r²SCAN+D3(BJ) gives C4H10F4PbS2 [P21/c] a cell volume per atom of 10.6 A^3/atom.
SevenNet-l3i5 (machine-learned potential) predicts that SrCaLu4O8 [Amm2] has a cell volume per atom of 13.9 A^3/atom.
r²SCAN+D3(BJ)-ATM predicts that Hf8Pt [I4/mmm] has a cell volume per atom of 20.7 A^3/atom.
PET-MAD-S 1.6 (machine-learned potential) predicts that Ga6As3P2Sb [Cm] (uniaxial strain ε = +1% along [001]) has a cell volume per atom of 23.1 A^3/atom.
PET-OMat-S (machine-learned potential) predicts that Sn8S3Se4Te [P4/mmm] has a cell volume per atom of 27.4 A^3/atom.
LDA predicts that CaPbTe2 [P4/mmm] has a cell volume per atom of 31.4 A^3/atom.
PBEsol predicts that V8Au [I4/mmm] has a cell volume per atom of 13.4 A^3/atom.
HSE06+D3(BJ) predicts that TaWSn2S8 [P3m1] has a cell volume per atom of 19.3 A^3/atom.
r2SCAN predicts that Mg3La3RuPd2 [P-62m] has a cell volume per atom of 23.6 A^3/atom.
MACE-MPA-0 (machine-learned potential) predicts that Hf3NbCu4 [P4/mmm] has a cell volume per atom of 16.4 A^3/atom.
PBEsol predicts that MnFeCo4Ga2 [R-3m] (ordered, space group R-3m, 50% unlike pairs) has a cell volume per atom of 11.3 A^3/atom.
HSE06 predicts that Cu2SnTe3 [Imm2] has a cell volume per atom of 29.0 A^3/atom.